Calculations on the etch step HCl(g) → Cl (on 1 Hf) + H (on 1 O) (HCl splitting its H-Cl bond, starting over Hf and O) on amorphous HfO2 with 6.7 F/nm² (lateral cell area of 1.19 nm²) with r²SCAN+rVV10 (remark: one patch of a glass that a learned potential made; the surface is metastable, as it has a lower form) yield a ZPE correction to E_ads before reaction of 0.05 eV and a zero-point correction to ΔE_r, infinitely separated reactants to product of 0.14 eV.

With r²SCAN+rVV10, we obtain for the reaction N-H* + MgCp2 → N-Mg(C5H5)* + CpH (first ligand exchange) on (NH2 + H)/Si(100)-(2×1) at one pair per dimer with all NH2 along the same edge of the row (periodic cell with a 1.18 nm² cross section) (remark: a ligand has slipped in that state) a change in zero-point energy upon adsorption, before any reaction of 0.01 eV.

Calculations on the etch step (*O)2SiF(OH) + HCl(g) → (*O)SiClF(OH) + *OH (HCl breaking the Si-O back bond) on α-quartz SiO2(0001) with 9.7 geminal silanols per nm² (1.44 nm² cell) with r²SCAN+rVV10 yield a ZPE correction to E_ads before reaction of 0.06 eV and a zero-point correction to ΔE_r, infinitely separated reactants to product of 0.13 eV.

With r²SCAN+rVV10, we obtain for the etch step *Ir + *OH + HBr(g) → *Ir-Br + H2O(g) (HBr turning OH into H2O; once the site has reacted with 1 HBr) on Ir(111), with a quarter layer of O in fcc hollows (2×2) (lateral cell area of 1.02 nm²) (remark: the reference surface relaxed to a lower form) a ZPE correction to E_ads before reaction of 0.07 eV and a ΔZPE of reaction (separated reactants → separated products) of 0.09 eV.